DFT results

crystal, space group, method, result
GaInLa2Te5, #36, r2SCAN+rVV10, states at the Fermi level 0.13 per eV per atom
Co5La2Si4, #69, r2SCAN meta-GGA, elastic constant (C44) 91.6 GPa; elastic constant (C55) 94.2 GPa; elastic constant (C66) 76.7 GPa
BiCa4AsI2, #10, r2SCAN+rVV10, mean Bader basin volume (Ca) 15.5 Å³; mean Bader basin volume (Bi) 52.8 Å³; mean Bader basin volume (As) 45.1 Å³; mean Bader basin volume (I) 51.2 Å³
Y8Se3S4, #12, r2SCAN meta-GGA, "electrons per atom (filled shells, Y 4d) 2.2; electrons per atom (filled shells, Se 4p) 4.6; band centre from the Fermi level (filled shells, Se 4p) -5.23 eV; electrons per atom (filled shells, S 3p) 4.6; band centre from the Fermi level (filled shells, S 3p) -5.56 eV"
CsRbSe3, Cmc21, r2SCAN+rVV10 shifted to the HSE06 gap, refractive index at 589 nm (along a) 3.06; refractive index at 589 nm (along b) 2.14; refractive index at 589 nm (along c) 2.54
Al6Au12Mg, #148, r2SCAN meta-GGA, permittivity at 633 nm (ε1) -14; permittivity at 633 nm (ε2) 19
Ra3CoN3, P63/m, r2SCAN meta-GGA, net magnetic moment 0.00 μB per atom
LaO2, #2, r2SCAN meta-GGA, electron density of states mass 6.4 m_e; effective density of conduction states at 300 K 4.1e+20 per cm³; distance to the next conduction band of its spin 3.65 eV; distance to the conduction bottom of the other spin 3.50 eV; hole mass 3.1 m_e; hole density of states mass 2.0 m_e